First-principles data

Sc8GeAs5 (I-4) by r²SCAN -> number of 4s electrons per arsenic atom in filled states 1.6, occupied As 4s band center relative to the Fermi level -11.61 eV, number of 4p electrons per arsenic atom in filled states 4.1, occupied As 4p band center relative to the Fermi level -3.61 eV
Ca2NiSbO6 (P-1) by r2SCAN+U -> number of 3d electrons per nickel atom in filled states 8.0, occupied Ni 3d band centre relative to the VBM -3.43 eV, number of 5s electrons per antimony atom in filled states 0.7, occupied Sb 5s band centre relative to the VBM -8.14 eV, number of 5p electrons per antimony atom in filled states 1.1, occupied Sb 5p band centre relative to the VBM -4.74 eV
FrCu2BrCl2 (P21/m) by r2SCAN+rVV10 -> number of 3d electrons per copper atom in filled states 9.9, occupied Cu 3d band centre relative to the VBM -1.07 eV, number of 4p electrons per bromine atom in filled states 5.5, occupied Br 4p band centre relative to the VBM -4.14 eV, number of 3p electrons per chlorine atom in filled states 5.7, occupied Cl 3p band centre relative to the VBM -3.87 eV
Ti2FeSb (P21/m) by r²SCAN -> number of 5p electrons per antimony atom in filled states 3.9, occupied Sb 5p band center relative to the Fermi level -4.22 eV